Within r2SCAN, tetragonal Ca4 Sr1 Zn1 (P4/mmm, No. 123) is found to have a Zn NQCC (absolute value) of 0.585 MHz and a highest NQR transition frequency for Zn of 0.176 MHz. Within r2SCAN, tetragonal B2 C1 Nd1 Ni2 (I4/mmm, No. 139) (remark: metallic, and in good metals electrons carry most of the heat) is found to have a Pugh's ratio B/G of 2.35, a longitudinal sound velocity v_L of 6.30 km/s, a shear sound velocity of 3.28 km/s, an average sound speed v_avg of 3.67 km/s, a Debye temperature θ_D of 488 K and a theoretical minimum κ_L of 1.4 W/mK. monoclinic Cu1 Eu2 H4 O12 S2 (P2₁/c, No. 14) was studied in r2SCAN, where its compression modulus equals 66 GPa. tetragonal Mo2 Pd1 Ta3 (P4/mmm, No. 123) was studied in r2SCAN, where its plasma energy equals 4.59 eV, its Fermi-surface rms average of v_F equals 4.42 ×10⁵ m/s, its figure of merit ρ_0λ equals 11.5 ×10⁻¹⁶ Ω m², its minimum unscreened plasma frequency equals 4.41 eV, its max. plasma freq. equals 4.92 eV and its resistivity scaling figure of merit ρλ for the best axis equals 11.2 ×10⁻¹⁶ Ω m². Within r²SCAN+rVV10, triclinic C₁₂H₂₁ClO₃Sn₂ (P1̄, No. 2) is found to have a shortest H–C bond length of 1.08 Å, a shortest C–O bond length of 1.24 Å, a shortest Sn–O bond length of 2.04 Å and a shortest Sn–Cl bond length of 2.72 Å. Within r²SCAN+rVV10, Ruddlesden-Popper Ba₂ZrS₄ is found to have a Ba-site V_zz of -4.96 ×10²¹ V/m², a η of the EFG at Ba of 0.00, a Ba NQCC (absolute value) of 28.3 MHz, a highest NQR transition frequency for Ba of 14.1 MHz, a Zr-site V_zz of -0.73 ×10²¹ V/m² and a η of the EFG at Zr of 0.00. Within r²SCAN+U, tetragonal Ba2 Ni1 O4 (I4/mmm, No. 139) is found to have a ρλ along the worst axis of 37.3 ×10⁻¹⁶ Ω m² and a transport spin polarization P_t of 100 %. C10H20N2O6 (P21/c) was studied in r²SCAN+rVV10, where its mean Bader basin volume V_Bader of C equals 7.0 Å^3, its mean Bader basin volume V_Bader of H equals 5.9 Å^3, its mean Bader basin volume V_Bader of O equals 16.8 Å^3 and its mean Bader basin volume V_Bader of N equals 10.4 Å^3. Within r2SCAN, Li3Sr2NbN4 (Pnnm) is found to have an electron DOS effective mass of 1.4 m_0, a N_C (300 K) of 4e+19 cm^-3, an energy separation to the next conduction band of 0.00 eV, a hole effective mass m_h* of 2.0 m_0, a valence-band density-of-states effective mass of 3.8 m_0 and an effective density of states at the valence band edge at 300 K of 1.9e+20 cm^-3. NiGaTe (R-3m) was studied in r²SCAN+rVV10, where its mean Bader basin volume V_Bader of Ni equals 13.6 Å^3, its mean Bader basin volume V_Bader of Ga equals 14.4 Å^3 and its mean Bader basin volume V_Bader of Te equals 29.5 Å^3. Within r2SCAN, MgWPt6 (P4/mmm) is found to have a hydrostatic bulk modulus of 241 GPa. Within r2SCAN, hexagonal Au1 Cu6 Pd1 (P6̄m2, No. 187) is found to have a density of states at the Fermi energy of 0.27 per eV per atom. Within r²SCAN+U, tetragonal Ag5 Cu1 F8 (I4̄, No. 82) is found to have a ΔE_f of -1.4 eV/atom. Within r²SCAN shifted to the HSE06 gap, monoclinic F6 Li1 V1 (C2/m, No. 12) is found to have a long-wavelength index of refraction of 1.67, a high-frequency dielectric constant of 2.81, an index of refraction at 589 nm of 1.72, a double refraction at long wavelengths of 0.003, a double refraction for 589 nm light of 0.003 and an Abbe number of 22. Within r²SCAN+rVV10, La2InSb (Cmcm) is found to have an elastic tensor component C11 of 86.9 GPa, an elastic tensor component C12 of 32.0 GPa, an elastic tensor component C13 of 48.2 GPa, an elastic tensor component C22 of 89.7 GPa, an elastic tensor component C23 of 23.2 GPa and an elastic tensor component C33 of 88.9 GPa. tetragonal Cr2 Ni9 W1 (P4/mmm, No. 123) was studied in r2SCAN, where its logarithmic volume derivative of the magnetic moment equals 0.76 and its hydrostatic bulk modulus equals 211 GPa. Within r²SCAN+rVV10 shifted to the HSE06 gap, monoclinic C₄H₆Cl₄Cu₄N₄ (P2₁/c, No. 14) is found to have a principal refractive index at 589 nm (axis inclined 26° to c) of 1.71, a refractive index n at 18° from [100] (λ = 589 nm) of 1.42 and a refractive index for 589 nm light polarised parallel to the b-axis of 1.66. Within r²SCAN+rVV10, Cs2TiS3 (Cmcm) is found to have a theoretical min. direct gap of 1.53 eV. Within r2SCAN, TiIrPt2 (P4/mmm) is found to have a cell volume per atom of 15 Å³/atom. tetragonal Au5 Ca2 Ge2 (P4/mmm, No. 123) was studied in r2SCAN, where its reflectance trough wavelength equals 600 nm and its reflectance at the dip equals 56 %. Within r2SCAN, Zn2GaAsO6 (C2/c) is found to have an elastic tensor component C44 of 104 GPa, an elastic tensor component C55 of 54.2 GPa, an elastic tensor component C66 of 31.1 GPa, an elastic tensor component C15 of 7.6 GPa, an elastic tensor component C25 of 25.2 GPa and an elastic tensor component C35 of -28.0 GPa. VPd9Sn2 (P4/mmm) was studied in r2SCAN, where its modulus of elasticity in shear equals 66.7 GPa, its Young modulus equals 177 GPa, its Poisson's ratio equals 0.33, its mass density equals 11.1 g cm⁻³, its hydrostatic bulk modulus equals 171 GPa and its universal elastic anisotropy (A_U) equals 0.30. Ca3Pd4Sn2 (C2/m) was studied in r2SCAN, where its elastic tensor component C11 equals 76.3 GPa, its elastic tensor component C12 equals 45.4 GPa, its elastic tensor component C13 equals 46.9 GPa, its elastic tensor component C22 equals 138 GPa, its elastic tensor component C23 equals 68.7 GPa and its elastic tensor component C33 equals 113 GPa. triclinic B7 Ca9 F2 Li5 O21 (P1, No. 1) was studied in r2SCAN, where its CB effective mass m_e* at 2° from the a* direction equals 0.44 m_0, its effective electron mass at 15° to the ab-plane normal equals 0.73 m_0 and its electron effective mass at 15° from the b axis equals 0.74 m_0.